Q: What does r2SCAN meta-GGA give for KLiAgPS4 (space group I-4)?
A: The electron band mass is 0.79 m_e.

Q: What does r2SCAN+rVV10 give for Ta2MoTe6 (space group Cm)?
A: The net spin moment is 0.00 Bohr magnetons per atom.

Q: What does r2SCAN meta-GGA give for Sc3Fe7Al2 (space group R-3m)?
A: The mean atoms-in-molecules (AIM) charge on Sc is 1.48 e, the mean atoms-in-molecules (AIM) charge on Fe is -0.87 e and the mean atoms-in-molecules (AIM) charge on Al is 0.81 e.

Task: estimate the r2SCAN+SOC result for NaGa(CO3)2 (space group R-3).
Answer: spin-orbit-induced spin splitting in the valence band 0.00 meV, spin-splitting parameter α of the valence band 0.00 eV Å, conduction band spin-splitting energy 0.00 meV and conduction-band spin-splitting coefficient α 0.00 eV Å

Task: estimate the r2SCAN shifted to the HSE06 gap result for NaPuO2(CO3) (space group P63/mmc).
Answer: n_∞ 1.73, optical dielectric constant 2.99, refractive index at 589 nm 1.75, long-wavelength Δn 0.198, optical anisotropy Δn (589 nm) 0.206 and Abbe no. 63

Q: What does r2SCAN meta-GGA give for Ce2Th3PuP6 (space group C2/m)?
A: The formation enthalpy is -1.73 eV atom⁻¹.

Task: estimate the r2SCAN meta-GGA result for Ca6Pd5Au (space group Immm).
Answer: avg. Im ε_inter for λ from 800 to 2500 nm 39

Task: estimate the r2SCAN meta-GGA result for MnPt2Al8 (space group Immm).
Answer: shortest Pt–Al distance 2.61 Å and shortest Mn–Al distance 2.64 Å